optPBE-vdW run on Br8C10N2 (#14) finished: mean atomic volume = 21.5 Å³ per atom
r2SCAN meta-GGA run on In2NiZr6 (#189) finished: density of states N(E) averaged over approximately EF ± 0.2 eV = 1.184 states/eV per atom
rVV10 run on HfSe6TaTi (#156) finished: bulk modulus B0 = 39 GPa
HSE06 hybrid DFT run on BiKO6Ti2 (#146) finished: ΔHf = -2.53 eV atom⁻¹
r2SCAN meta-GGA run on AgSe8W6 (#148) finished: ΔHf = -0.34 eV atom⁻¹
vdW-DF2 run on SeSn3Te4Zn2 (#160), keeping the Pb3Zn2SeTe4 lattice finished: density of states N(E) averaged over approximately EF ± 0.2 eV = 0.141 states/eV per atom
DFT (PBEsol) run on CdPb5S3Te3 (#156) finished: absorption edge at α = 10 μm⁻¹ = 1.173 eV, optical reflectivity at a wavelength of 589 nm = 60.12 %, 589 nm refractive index = 5.966, k at 589 nm = 3.363, 193 nm refractive index = 1.232, k at 193 nm = 1.726
HSE06 hybrid DFT run on Mg2ZnCdSeTe3 (Pm) finished: electron band mass = 0.16 m₀
r2SCAN meta-GGA run on CrFTe2 (#166) finished: density of states N(E) averaged over approximately EF ± 0.2 eV = 0.348 states/eV per atom, avg. Fermi velocity vF = 3.842 10⁵ m/s, degree of spin polarisation around EF = 65.05 %, largest atomic spin magnetic moment = 3.316 Bohr magnetons
r2SCAN meta-GGA run on PtPd3Fe4 (I4/mmm), spins alternating (110) planes (remark: doubtful: it includes the strain energy of another functional's geometry) finished: energy relative to the ferromagnetically initialized state = 105.4 meV per Fe atom
r2SCAN meta-GGA run on Au2Cs2HfSe4 (#21) finished: transverse acoustic velocity vT in polycrystalline form = 1.484 km s⁻¹, Debye temperature from elastic constants = 156.3 K
DFT (PBEsol) run on Fe6Mn3Ni2Pd (#123), keeping the Fe6Pt3PdNi2 lattice finished: mean distance to the closest neighbouring atom = 2.570 angstrom, ⟨dNN⟩ (Mn site, 12-fold coordination) = 2.630 angstrom
HSE06 hybrid DFT run on Ag2Al5Cu2Ni (#8) finished: calculated band-gap energy = 0.00 eV
r2SCAN meta-GGA run on Al2La3O9Ti (#164), at 3 GPa finished: net magnetic moment μ = 0.07 μ_B/atom
PBE0 run on Pb2SSn4Te5 (#156), uniaxial strain ε = +3% along [11-20] finished: calculated lowest direct band-gap energy E_dir = 1.116 eV
HSE12s+SOC run on InLuZr4 (#65) finished: calculated band-gap energy = 0.00 eV
LAK run on GeNi2Pt2Si3 (#6) (remark: doubtful: it includes the strain energy of another functional's geometry) finished: ΔHf = -0.41 eV atom⁻¹
N12-SX run on Hf2S5SeTi (#156) finished: calculated lowest direct band-gap energy E_dir = 0.751 eV, median optical excitation energy = 4.030 eV
r2SCAN meta-GGA run on C3Cr2Mo2 (#12) finished: lattice parameter along the a axis = 10.08 angstrom, unit-cell edge length b = 3.023 angstrom, c-axis lattice parameter = 5.082 angstrom, volumetric mass density = 7.438 g/cm^3, mean distance to the closest neighbouring atom = 1.996 angstrom, lattice parameter β (conventional cell) = 106.9 degrees
HSE06 hybrid DFT run on ScPtAu7 (Imm2) finished: density of states N(E) averaged over approximately EF ± 0.2 eV = 0.313 states/eV per atom
SCAN run on MgV2B6 (P6/mmm) finished: density of states N(E) averaged over approximately EF ± 0.2 eV = 0.248 states/eV per atom
PBEsol+U+SOC run on Sr2Co2O5 (P4/mmm) finished: net magnetic moment μ = 0.74 μ_B/atom
DFT (PBEsol) run on K2ZrTiO6 (Cm), -0.8% uniaxial strain along [100] finished: mean atomic volume = 13.2 Å³ per atom
HSE06 hybrid DFT run on ordered Ba0.75Sr0.25Mg (#123), uniaxial strain ε = +1.5% along [001] finished: density of states N(E) averaged over approximately EF ± 0.2 eV = 0.678 states/eV per atom
SevenNet-0 (machine-learned potential) run on MnPtTe (#160) finished: bulk modulus B0 = 97 GPa
r2SCAN meta-GGA run on Al6Cu3Mo (#156) finished: volumetric mass density = 4.912 g/cm^3, mean distance to the closest neighbouring atom = 2.503 angstrom, lattice parameter along the a axis = 4.098 angstrom, c-axis lattice parameter = 10.42 angstrom, ⟨dNN⟩ (Mo site, 11-fold coordination) = 2.703 angstrom
MACE-MPA-0 (machine-learned potential) run on GdPdSn (#189) finished: bulk modulus B0 = 94 GPa
PET-MAD-S 1.6 (machine-learned potential) run on Al4Co3Pt (#123), uniaxial strain ε = +0.75% along [110] finished: mean atomic volume = 12.1 Å³ per atom
r2SCAN meta-GGA run on CdH6Sr2 (#164) finished: lowest optical phonon frequency at Γ (imaginary shown as negative) = -313.2 1/cm
r2SCAN meta-GGA run on Nb4MoGe3 (I4/mcm) finished: mean atomic volume = 16.3 Å³ per atom
r2SCAN meta-GGA run on Al3AsN2 (#36), biaxially strained by +0.75% in the (001) plane finished: electron band mass = 0.34 m₀
rev-vdW-DF2 run on S2Se3 (#9) finished: calculated lowest direct band-gap energy E_dir = 1.510 eV